LDA gives Ge2Te5V2 (space group #164) a density of states within about 0.2 eV of the Fermi level of 0.865 states/eV per atom, a spin polarisation near the Fermi level of 95.26 % and a largest spin moment on one atom of 2.562 μB.
r²SCAN gives α-Ca (under uniaxial strain of -1% in the [001] direction) a density of states within about 0.2 eV of the Fermi level of 1.195 states/eV per atom, an energy relative to the unstrained cell of 0.091 meV/atom and a uniaxial stress, positive in tension of -0.075 GPa.
GGA-PBEsol gives a sheet of Cr2PbGeI2 (+0.5% biaxial strain in its plane) (remark: doubtful) a density of states within about 0.2 eV of the Fermi level of 0.417 states/eV per atom and a spin polarisation near the Fermi level of 66.43 %.
SCAN predicts that Bi (space group #129) (external pressure of 2 GPa) (remark: doubtful) has a density of states within about 0.2 eV of the Fermi level of 0.530 states/eV per atom and a mean Fermi velocity of 14.36 10⁵ m/s.